Calculated properties

defect chalcopyrite CdAl2Te4 in I-4 was studied in an optimally tuned hybrid (PBE-based, with a spin-orbit correction), where its computed difference between the minimum direct gap and the fundamental gap with the optimally tuned hybrid functional equals 0.02 eV.

Within an optimally tuned hybrid (PBE-based, with a spin-orbit correction), NaIn2AlF6 in Fm-3m is found to have a computed difference between the minimum direct gap and the fundamental gap with the optimally tuned hybrid functional of 0.00 eV.

Within an optimally tuned hybrid (PBE-based, with a spin-orbit correction), ordered MgSe0.5S0.5 in R-3m is found to have a computed difference between the minimum direct gap and the fundamental gap with the optimally tuned hybrid functional of 0.95 eV.

Within an optimally tuned hybrid (PBE-based, with a spin-orbit correction), SnP7 in R-3 is found to have a computed difference between the minimum direct gap and the fundamental gap with the optimally tuned hybrid functional of 0.00 eV.

Within an optimally tuned hybrid (PBE-based), orthorhombic MgSiN2 is found to have a computed difference between the minimum direct gap and the fundamental gap with the optimally tuned hybrid functional of 0.46 eV, a tuned short-range exact-exchange mixing parameter of 28.7 % and a WF spread Ω for the orbital used to tune the hybrid of 1.31 Å².

Within an optimally tuned hybrid (PBE-based, with a spin-orbit correction), rock-salt CsH in Fm-3m is found to have a computed difference between the minimum direct gap and the fundamental gap with the optimally tuned hybrid functional of 0.00 eV.

orthorhombic perovskite KNbO3 was studied in an optimally tuned hybrid (PBE-based, with a spin-orbit correction), where its computed difference between the minimum direct gap and the fundamental gap with the optimally tuned hybrid functional equals 0.92 eV.

Rb2SnAs2 in Ibam was studied in an optimally tuned hybrid (PBE-based, with a spin-orbit correction), where its computed difference between the minimum direct gap and the fundamental gap with the optimally tuned hybrid functional equals 0.20 eV.